DFT results

CuAl2-type Ta₂Ni, tin substitutional on tantalum (Sn_{Ta}), 1 in 16 | PET-OMat-S (machine-learned potential) | substitution energy 0.54 eV
MgRuNiGa (F-43m), (110) surface, 8.4 Å film | optB86b-vdW (remark: doubtful) | density of states within about 0.2 eV of the Fermi level 0.771 states/eV per atom